PET-MAD-S 1.6 (machine-learned potential) predicts that SnSi5C4Ge2 [P3m1] has a shear modulus (Hill average) of 78.57 GPa, a Young's modulus (Hill average) of 197.6 GPa, an elastic constant C11 of 228.0 GPa, an elastic constant C12 of 66.00 GPa, an elastic constant C13 of 84.84 GPa and an elastic constant C33 of 314.8 GPa.
AM05 gives rhombohedral CdPbSeTe [R3m] (+0.8% uniaxial deformation along [0001]) a volume of 27.9 Å³/atom.
rVV10 predicts that monoclinic Bi₄S₃Te₃ [C2/m] has a volume of 32.3 Å³/atom.
PBE+D3(BJ) predicts that trigonal hafnium tin sulfide (Hf₂SnS₆) [P3̄m1] has a volume of 21.9 Å³/atom.
PW91 gives tetragonal sodium niobium oxide (Na₃NbO₈) [I4̄2m] (under biaxial strain of -1% in the (001) plane) a mean electron effective mass of 2.43 m_e.
r2SCAN predicts that Cd5HgS3Se3 [P3m1] has a mean electron effective mass of 0.09 m_e.
GFN1-xTB (tight binding) predicts that tetragonal Ag₃Br₂I [I4/mmm] has a volume of 26.5 Å³/atom.
PBE+D3(BJ) gives Ta2WS6 [Cm] (+2.25% biaxial strain in the (001) plane, other dimensions held) a density of states within about 0.2 eV of the Fermi level of 0.548 states/eV per atom, an energy relative to the unstrained cell of 14.60 meV/atom and a mean in-plane stress, positive in tension of 5.734 GPa.
LAK predicts that ScAlN2 [R3m] has a volume of 12.7 Å³/atom.
LDA (VWN)+SOC gives hexagonal gallium arsenide [P6₃/mmc] (at 8 GPa) a density of states at the Fermi level of 0.382 states/eV per atom.
PBE gives monoclinic titanium tin oxide (TiSn₃O₈) [P2] a volume of 12.1 Å³/atom.
PW91 predicts that a sheet of GaTe (+1.5% uniaxial strain in its plane, at right angles to a shortest lattice vector) has an ionization energy of 5.35 eV.